Calculated properties

We ran ωB97M-V//ωB97X-D3(BJ) on the protonolysis reaction Rh(OH)Cl₂(g) + H₂O(g) → Rh(OH)₂Cl(g) + HCl(g) (remark: this method missed its lab check on transition metals' reaction enthalpies; a ground state's spin is unsure) and found that its ΔHr(T = 298 K) is 39.6 kJ mol⁻¹, its molar Gibbs energy change on reaction at 100 °C and a pressure of 1 bar is 43.9 kJ mol⁻¹, its molar Gibbs energy change on reaction at 200 °C and a pressure of 1 bar is 44.7 kJ mol⁻¹, its molar Gibbs energy change on reaction at 300 °C and a pressure of 1 bar is 45.4 kJ mol⁻¹ and its molar Gibbs energy change on reaction at 400 °C and a pressure of 1 bar is 46.0 kJ mol⁻¹. When the gas-phase oxidative addition TaHCp2 + Cl2 → TaHCp2Cl2 is calculated with ωB97M-V//ωB97X-D3(BJ) (remark: this method missed its lab check on transition metals' reaction enthalpies; strong spin-orbit coupling is left out), the ΔHr(T = 298 K) is -449.0 kJ mol⁻¹, the molar Gibbs energy change on reaction at 100 °C and a pressure of 1 bar is -387.7 kJ mol⁻¹, the molar Gibbs energy change on reaction at 200 °C and a pressure of 1 bar is -371.1 kJ mol⁻¹, the molar Gibbs energy change on reaction at 300 °C and a pressure of 1 bar is -354.5 kJ mol⁻¹ and the molar Gibbs energy change on reaction at 400 °C and a pressure of 1 bar is -338.0 kJ mol⁻¹. We ran ωB97M-V//ωB97X-D3(BJ) on the gas-phase ligand exchange CrO2Cl2 + SiH2Cl2 → CrH(O)2Cl + SiHCl3 (remark: not checked against measurements; a species has a lower, rearranged form) and found that its ΔHr(T = 298 K) is -21.4 kJ mol⁻¹, its molar Gibbs energy change on reaction at 100 °C and a pressure of 1 bar is -23.8 kJ mol⁻¹, its molar Gibbs energy change on reaction at 200 °C and a pressure of 1 bar is -24.5 kJ mol⁻¹, its molar Gibbs energy change on reaction at 300 °C and a pressure of 1 bar is -25.3 kJ mol⁻¹ and its molar Gibbs energy change on reaction at 400 °C and a pressure of 1 bar is -26.0 kJ mol⁻¹. When the addition reaction OsO₄ + GeH₄ → OsO₂(GeH₃O)(OH) in the gas phase is calculated with PW6B95-D3(BJ)//ωB97X-D3(BJ) (remark: not checked against measurements), the ΔHr(T = 298 K) is -149.4 kJ mol⁻¹. We ran ωB97M-V//ωB97X-D3(BJ) on the gas-phase protolysis Ta((CH3)3CN)(N(CH3)2)3 + (CH3)3CNH2 → Ta((CH3)3CNH)((CH3)3CN)(N(CH3)2)2 + HN(CH3)2 (remark: this method missed its lab check on transition metals' reaction enthalpies) and found that its ΔHr(T = 298 K) is -3.1 kJ mol⁻¹, its molar Gibbs energy change on reaction at 100 °C and a pressure of 1 bar is -2.0 kJ mol⁻¹, its molar Gibbs energy change on reaction at 200 °C and a pressure of 1 bar is -1.2 kJ mol⁻¹, its molar Gibbs energy change on reaction at 300 °C and a pressure of 1 bar is -0.2 kJ mol⁻¹ and its molar Gibbs energy change on reaction at 400 °C and a pressure of 1 bar is 0.8 kJ mol⁻¹. We ran CCSD(T)//ωB97X-D3(BJ) on the gas-phase reaction between MoOCl₄ and GeH₂ yielding the insertion product MoO(GeH₂Cl)Cl₃ (remark: the same calculation in ωB97M-V missed its lab check on transition metals' reaction enthalpies) and found that its ΔHr(T = 298 K) is -224.0 kJ mol⁻¹. When the protonolysis reaction Zr(OH)₂F₂(g) + H₂O(g) → Zr(OH)₃F(g) + HF(g) is calculated with CCSD(T)//ωB97X-D3(BJ) (remark: the same calculation in ωB97M-V missed its lab check on transition metals' reaction enthalpies), the ΔHr(T = 298 K) is 47.4 kJ mol⁻¹.